Mg2AlGa3Te8 (C2) | r²SCAN | harmonic average of the effective mass of holes over crystal directions 0.360 m₀ | enthalpy of mixing ΔH_mix from the I-4 end members MgGa2Te4 and MgAl2Te4 0.806 meV per atom
ScBiSb2Se6 (Cm) | rVV10 (remark: doubtful) | harmonic average of the effective mass of holes over crystal directions 0.382 m₀
antifluorite beryllium carbide | HSE06 | harmonic average of the effective mass of holes over crystal directions 0.286 m₀ | Hill shear modulus 248.1 GPa | aggregate Young's modulus Y (VRH) 536.1 GPa | C11 612.1 GPa | C12 13.35 GPa | C44 218.8 GPa [measured: Young's modulus = 310 GPa (fibre, tensile modulus)]
RbSrSb (P4/nmm) | r²SCAN | harmonic average of the effective mass of holes over crystal directions 1.022 m₀
SnSiGeSe6 (C2) | r²SCAN (remark: doubtful) | harmonic average of the effective mass of holes over crystal directions 0.916 m₀
Mg2ZnCdS4 (Cm) | GGA-PBEsol | harmonic average of the effective mass of holes over crystal directions 0.569 m₀ | enthalpy of mixing ΔH_mix from the Cm end members MgCdS2 and MgZnS2 1.668 meV per atom
Sr4As2ClBr (P2/m) | r²SCAN | harmonic average of the effective mass of holes over crystal directions 0.716 m₀ | Hill shear modulus 19.23 GPa | aggregate Young's modulus Y (VRH) 47.76 GPa | VRH Poisson's ratio 0.242 | longitudinal wave velocity of the polycrystalline aggregate 3.779 km s⁻¹ | transverse wave speed cT in a polycrystalline solid 2.206 km s⁻¹
Ba2SbAs3P2 (P1) | r²SCAN | harmonic average of the effective mass of holes over crystal directions 0.455 m₀ | enthalpy of mixing ΔH_mix from the C2/m end members BaAs2P and BaSb2P 10.83 meV per atom
Ga3BP4 (Pmm2) | r²SCAN | harmonic average of the effective mass of holes over crystal directions 0.242 m₀ | Hill shear modulus 70.57 GPa | aggregate Young's modulus Y (VRH) 171.4 GPa | VRH Poisson's ratio 0.214 | hardness (Vickers, empirical estimate) 10.65 GPa | longitudinal wave velocity of the polycrystalline aggregate 6.965 km s⁻¹
Hf2SSe3 (Pmn21), sheet, 3-layer slab | GLLB-SC | harmonic average of the effective mass of holes over crystal directions 0.227 m₀
Ca3SnSe4 (Pm-3m) | HSE06 | harmonic average of the effective mass of holes over crystal directions 0.033 m₀
lutetium oxyselenide (P63/mmc) | GGA-PBEsol | harmonic average of the effective mass of holes over crystal directions 0.633 m₀ | Hill shear modulus 68.38 GPa | aggregate Young's modulus Y (VRH) 174.1 GPa | C11 209.6 GPa | C12 95.59 GPa